First-principles data

When Ca on Zr's site in monoclinic ZrO2 (P21/c) (charge -1, spin 1/2, about C1 symmetry, nucleus: Zr with 7 O at 2.05 to 2.26 Å, 4.77 Å from the atom with the most spin) is calculated with HSE (remark: this charge is never the stable one), the quadrupole coupling eQVzz/h of ⁹¹Zr is -26.2 MHz, the field-gradient asymmetry η is 0.48 and the net spin on the atom (in its Voronoi cell) is 0.001 electrons.